With revPBE, we obtain for trigonal NbWC (P3m1) a near-Fermi-level density of states (DOS, window half-width ≈ 0.2 eV) of 0.357 states/eV per atom and an average electron speed at the Fermi level of 6.345 10⁵ m/s. Calculations on orthorhombic W2MoO9 (Cmmm) with PBE yield a longest O–neighbour distance in the first coordination sphere of 1.918 Å. Calculations on monoclinic TiSn3S6Se2 (Cm) with MACE-MPA-0 (machine-learned potential) yield a formation energy per atom of -0.6 eV per atom. Calculations on GeSi5N8 (Pm) (-2% uniaxial strain along [100]) with PET-OMat-S (machine-learned potential) yield a volume of 11 Å3/atom.